compound; case; theory; remark; average initial-state O 1s core-level binding energy shift relative to the same atoms in the defect-free structure [eV]
amorphous InGaZnO4 of low density (5.53 g/cm³); "12 O atoms (those within 4 Å of the defect) at an O vacancy holding one H (charge -1; as H on metal; the missing O was bonded to 1 Ga and 2 Zn; nearest metals Ga at 1.8 Å, Zn at 2.1 Å, Zn at 2.6 Å, In at 2.9 Å and Ga at 3.1 Å)"; r²SCAN; "not checked against measurements; a learned potential made the glass; the structure isn't a minimum in HSE06; it may ionize in a larger cell; metals trap two of the electrons, and in HSE06 such forms are almost never as stable as charge +1; includes a lasting rearrangement of the glass; without the cell's charged background, about 0.2 eV higher per unit of positive charge"; 0.03